Compound  Symmetry  System  Theory  Remark  Result
TiMoS4  P-6m2  shear strain of +2.25% between the [11-20] and [1-100] directions  DFT-LDA  doubtful  average DOS within approximately ±0.2 eV of the Fermi level 0.197 states/eV per atom
Sc3YN  Pm-3m  -  r2SCAN meta-GGA  -  average DOS within approximately ±0.2 eV of the Fermi level 1.726 states/eV per atom
Pb3SiSe  P3m1  -  RPBE  -  average DOS within approximately ±0.2 eV of the Fermi level 0.335 states/eV per atom
MoReS4  P-6m2  -  DFT (PBE)  -  average DOS within approximately ±0.2 eV of the Fermi level 0.538 states/eV per atom; spin polarization near EF 19.47 %; largest on-site spin moment 0.392 μ_B
GdLaAg4Sn4  P4mm  +1% (110) biaxial strain  DFT (PBEsol)  doubtful  average DOS within approximately ±0.2 eV of the Fermi level 0.577 states/eV per atom; spin polarization near EF -34.28 %
LiAgSn2  P-3m1  under an applied pressure of 0.5 GPa  revTPSS  -  average DOS within approximately ±0.2 eV of the Fermi level 0.378 states/eV per atom; mean magnitude of the group velocity on the Fermi surface 9.686 10⁵ m/s
CdSiSeTe2  -  sheet, uniaxial strain of +1% in the sheet plane, transverse to the shortest primitive vector  DFT (PBEsol)  doubtful  average DOS within approximately ±0.2 eV of the Fermi level 0.358 states/eV per atom
NaAlGa  P4/nmm  -  PBE+D3(BJ)  doubtful  average DOS within approximately ±0.2 eV of the Fermi level 0.370 states/eV per atom
breithauptite (NiSb)  -  +1% (0001) biaxial strain  PBEsol+SOC  -  average DOS within approximately ±0.2 eV of the Fermi level 0.544 states/eV per atom; mean magnitude of the group velocity on the Fermi surface 5.675 10⁵ m/s
HfNbN2  P-6m2  at 10 GPa  DFT (PBE)  -  average DOS within approximately ±0.2 eV of the Fermi level 0.335 states/eV per atom; mean magnitude of the group velocity on the Fermi surface 4.684 10⁵ m/s
FeNiP2Br2  Pm  under an applied pressure of 3 GPa  vdW-DF-C09  -  average DOS within approximately ±0.2 eV of the Fermi level 0.523 states/eV per atom
Li2MgSnGe2  R3m  +1.6% (0001) biaxial strain, out-of-plane dimension fixed  DFT (PBE)  -  average DOS within approximately ±0.2 eV of the Fermi level 0.174 states/eV per atom; energy relative to the unstrained structure 3.182 meV atom⁻¹; ⟨σ∥⟩ (tension positive) 1.533 GPa
Pt  Fm-3m  -  DFT-LDA  -  average DOS within approximately ±0.2 eV of the Fermi level 1.792 states/eV per atom; mean magnitude of the group velocity on the Fermi surface 4.377 10⁵ m/s
TiSe  P63/mmc  +2.4% (0001) biaxial strain, out-of-plane dimension fixed  rev-vdW-DF2  -  average DOS within approximately ±0.2 eV of the Fermi level 0.747 states/eV per atom; energy relative to the unstrained structure 13.40 meV atom⁻¹; ⟨σ∥⟩ (tension positive) 5.080 GPa
Na6ZnSn2  C2/m  -2.4% biaxial strain in the (010) plane  SCAN  -  average DOS within approximately ±0.2 eV of the Fermi level 0.053 states/eV per atom
AuInSe2  I4/mcm  lattice parameters set to TlInSe2 values  DFT-LDA  doubtful  average DOS within approximately ±0.2 eV of the Fermi level 0.224 states/eV per atom